MACE-MPA-0+D3(BJ) (machine-learned potential) predicts that the zinc scandium aluminum oxide ZnScAlO4 (Imma, orthorhombic) has a lowest optical phonon at the zone centre (negative if imaginary) of 124.9 cm⁻¹.